Calculated properties

Task: estimate the DD-RSH-CAM result for interstitial Li in HfO2 in Pca21 (remark: this charge state isn't settled).
Answer: distance from the Li atom to its nearest neighbour, O (charge -1) 1.80 Å